Computed values

crystal & symmetry & expt. & theory & result \\
\hline
Cs3Al2F9 & P-6m2 & - & r²SCAN & ΔHf -3.5 eV/atom \\
simmonsite Na2LiAlF6 & - & - & r²SCAN & ΔHf -3.4 eV/atom \\
La2Rh7Ge3 & P-6m2 & - & r²SCAN & mass per unit volume 9.60 g/cc; energy above the convex hull of competing phases 62 meV per atom; atomization energy per atom 5.51 eV/atom; DOS at EF 0.82 per eV per atom \\
LuRu3Ge2 & P6/mmm & - & r²SCAN & ΔHf -0.4 eV/atom \\
CaAu5 & F-43m & - & r²SCAN & ΔHf -0.4 eV/atom \\
ClO2 & P-1 & - & r2SCAN+D4 & computed smallest direct band-gap energy Eg,dir 0.78 eV \\
CsNa2TaS4 & I-42m & - & HSE06 & computed band-gap energy 3.6 eV \\
CuCrSnSe4 & Imma & CuCrSnSe4 (cubic, Fd-3m): band gap 0.5 eV & r²SCAN & computed smallest direct band-gap energy Eg,dir 0.20 eV \\
Li3Ni4O7 & R3 & - & r²SCAN & mass per unit volume 5.21 g/cc; energy above the convex hull of competing phases 11 meV per atom; atomization energy per atom 4.58 eV/atom \\
Th5C2As4 & I4/m & - & r²SCAN & net magnetic moment μ 0.0 μ_B/atom \\
α-Mn2SiO4 & - & - & r2SCANh & band gap calculated with the r2SCANh hybrid functional 3.40 eV; offset of the lowest direct bandgap above the fundamental bandgap with the r2SCANh hybrid functional 0.00 eV \\
Nb2SiB & R-3m & - & GGA-PBE & K0 182 GPa \\